DFT results

Calculations on a film with its surfaces parallel to the (0001) planes of LaBr₃ (about 11 Å thick, with chlorine in place of the outermost bromine) with LDA yield an ionization potential of 6.5 eV.
With PBEsol+D3(BJ), we obtain for Cu3In (P63/mmc) (remark: doubtful: it includes the strain energy of another functional's geometry) an enthalpy of formation of 0.0 eV atom⁻¹.
Calculations on orthorhombic Fe₄PtNi (Pmmm) with PET-OMat-S (machine-learned potential) (remark: doubtful: it relaxed to a cell whose proportions differ from the given one's by over 8%) yield an enthalpy of formation of 0.0 eV atom⁻¹.
Calculations on a Ca_Sc center in orthorhombic Sc₂InAlN₄ (Cmmm) (1/8 substitution) with HSE06 yield a substitutional energy of 4.6 eV.
With HSE06, we obtain for the (010) surface plane of orthorhombic Pt₆NiZn₂ (Fmmm) (11.2 Å slab) (remark: doubtful) a WF of 5.6 eV.
Calculations on SrCuRhSb2 (P4/nmm) with PET-OMAD-S (machine-learned potential) yield an enthalpy of formation of -0.6 eV atom⁻¹.
With r2SCAN+D3(BJ), we obtain for tetragonal PdCuZnAl (P4mm) a mean atomic volume of 13 Å^3/atom.
With PET-OMAD-S (machine-learned potential), we obtain for the (110) surface plane of tetragonal TiRh₄Al₅ (P4/mmm) (6.3 Å slab) a surface energy of 1.9 J m⁻².
Calculations on the (10-11) surface plane of rhombohedral BaMg₂Ag₂Ga₂ (R-3m) (7.8 Å slab) with r2SCAN+SOC yield a density of states within about 0.2 eV of the Fermi energy of 0.535 states/eV per atom.
Calculations on the (001) surface plane of orthorhombic VCoSi (Pnma) (10.1 Å slab) with GGA-PBEsol yield a WF of 4.4 eV.
Calculations on a Zn_Ag center in a sheet of Ag₂TcBr₆ (1/8 substitution) with r²SCAN yield a density of states within about 0.4 eV of the Fermi energy of 0.812 states/eV per atom.
Calculations on the (001) surface plane of monoclinic Ta₁₀Nb (C2/m) (14.2 Å slab) with rev-vdW-DF2 yield a density of states within about 0.2 eV of the Fermi energy of 1.188 states/eV per atom.
With HSE06, we obtain for a neutral Vac_C center (site 4 of 4) in tetragonal Ta₅Nb₃C₈ (P4/mmm) (32-atom cell, chemical potentials of the pure elements) (remark: doubtful: it includes the strain energy of another functional's geometry) a ΔEf of 0.6 eV.
Calculations on the (110) surface plane of cubic MgPtNiAl (F-43m) (4.3 Å slab) with r2SCAN+rVV10 yield a WF of 4.1 eV.
With HSE06, we obtain for I substituting for Br in Cs2CuBrCl6 (I4/mmm) (1 in 4) (remark: doubtful) a theoretical E_LUMO − E_HOMO of 0.929 eV.
With r2SCAN+D4, we obtain for the (100) surface of La4Ag2O (I4/mmm) (12.4 Å film) a surface energy of 1.0 J m⁻².